orthorhombic Ca3Sb2 (Pnma, orthorhombic) was studied in r2SCAN+rVV10, where its first-order pressure coefficient of the electronic gap equals -26.8 meV/GPa, its calculated band-gap deformation potential dE_g/d ln V equals 1.04 eV, its calculated direct-gap volume deformation potential aV equals -0.29 eV and its inverse volume compressibility equals 38.9 GPa. orthorhombic Sr3MnBr8 (C222, orthorhombic) was studied in r2SCAN+U+rVV10, where its effective electron mass in the c direction equals 0.61 m_0, its effective mass of electrons along the crystallographic a axis equals 0.87 m_0 and its b-axis electron effective mass equals 0.91 m_0. monoclinic Tl2PbNiO6 (C2, monoclinic) was studied in hybrid DFT (HSE06), where its calculated minimum direct band gap equals 0.36 eV. Within r2SCAN shifted to the HSE06 gap, monoclinic LiRhF5 (C2/c, monoclinic) is found to have a long-wavelength refractive index of 1.75, an ε∞ of 3.06, a n(589 nm) of 1.84, a birefringence in the long-wavelength limit of 0.047, a birefringence at 589 nm of 0.069 and a lowest photon energy with direct absorption coefficient α_dir ≥ 1 μm⁻¹ of 2.48 eV. ScZrTi (P-3m1) was studied in DFT (r2SCAN), where its interband ε2 at 0.5 eV equals 55, its interband ε2 at 0.75 eV equals 43, its interband ε2 at 1 eV equals 46, its interband ε2 at 1.25 eV equals 37, its interband ε2 at 1.5 eV equals 32 and its interband ε2 at 2 eV equals 25. The 193Ir Mössbauer spectrum of MnRu2Ir5 (I4/mmm) was studied in DFT (r2SCAN), where its mean isomer shift δ with respect to metallic iridium equals 0.55 mm/s. Within r2SCAN+rVV10, monoclinic C6H6MnN4S2 (P21/c, monoclinic) is found to have an effective mass of electrons along the crystallographic a axis of 6.6 m_0 and a b-axis electron effective mass of 14 m_0. monoclinic Ca2Cr2O7 (C2/m, monoclinic) was studied in r2SCAN+U, where its average Bader charge of Ca equals 1.65 e, its average Bader charge of Cr equals 2.13 e and its average Bader charge of O equals -1.08 e. trigonal Pd7Cu4Sn (P-3m1, trigonal) was studied in DFT (r2SCAN), where its average QTAIM atomic volume of Pd equals 15.9 Å3, its average QTAIM atomic volume of Cu equals 11.4 Å3 and its average QTAIM atomic volume of Sn equals 14.7 Å3. Sc2ZrZn5 (I4/mmm) was studied in DFT (r2SCAN), where its magnetization equals 0.044 T and its spin polarization ratio at the Fermi level equals 46 %. Within r2SCAN+rVV10, tetragonal C8H24N4P4 (I41/a, tetragonal) is found to have an in-plane (ab) hole effective mass of 3.5 m_0 and a m*h,∥c of 42 m_0. Y2Pt3Ga9 (C2/c) was studied in DFT (r2SCAN), where its g(EF) equals 0.44 per eV per atom. orthorhombic ZrPd5Au2 (Pbam, orthorhombic) was studied in DFT (r2SCAN), where its ρ × λ (worst axis) equals 33.0 ×10⁻¹⁶ Ω m². rhombohedral Fr2KV3F12 (R-3, rhombohedral) was studied in r2SCAN+U, where its magnetization equals 0.22 T. CaLaCuGe (F-43m) was studied in DFT (r2SCAN), where its bare Drude plasma energy equals 2.72 eV, its position of the lowest plasmon resonance equals 8.95 eV, its solar absorptance of an opaque sample equals 46 %, its visible transmittance T_vis at a film thickness of 10 nm equals 22 % and its average imaginary part of the interband relative permittivity (800–2500 nm) equals 22. Within hybrid DFT (HSE06), LaZnInTe3 (Cmcm) is found to have a calculated VBM–CBM gap of 1.45 eV.